Simulation summary

An N atom (in C8H24N4O3Ta; bonded to 2 C and Ta; accepting an H bond from O; N-C 1.43 to 1.47 Å, N-Ta 2.17 Å; one of 3 alike) of the adsorbed product of the step O-Ta(NMe2)4* + O3 → O-Ta(NMe2)3(NMeCH2-OOOH)* (earlier: Ta(NMe2)5 binds at O-H and loses NMe2 as HNMe2) on (101)-oriented α-cristobalite SiO2 with a single-silanol surface concentration of 4.9 × 10¹⁴ cm⁻² (surface coverage 0.61 nm⁻²) was studied in PBEsol ΔSCF on r2SCAN+rVV10 geometries (remark: not checked against measurements; the product may have lower forms), where its core-level N 1s binding-energy shift relative to N bonded to 2 C and Ta in gaseous Ta(NMe2)5, a mean over 5 such atoms equals 0.54 eV. The Ca–Zr complex (CaAl–ZrAl) in AlN (charge 0, atom: N with 2 Al at 1.85 Å, 1 Zr at 2.00 Å and 1 Ca at 2.23 Å, 2.0 Å from the defect) was studied in PBEsol ΔSCF on r2SCAN geometries (remark: such values missed their lab check), where its N 1s core-level shift relative to the perfect crystal equals -0.47 eV. An N atom (bonded to C and W) of intact adsorbed W(NtBu)2(NMe2)2 on pristine β-Si3N4(0001) (surface coverage 0.67 nm⁻²) was studied in HSE06 ΔSCF on r2SCAN+rVV10 geometries (remark: not checked against measurements; the surface is metastable, as it has a lower form; partly dissociated, with a bond stretched by over 18%; less sure, as electrons probably drifted into a level that the hole pulls down), where its core-level N 1s binding-energy shift (relative to N bonded to C and W in gaseous W(NtBu)2(NMe2)2) equals 1.29 eV.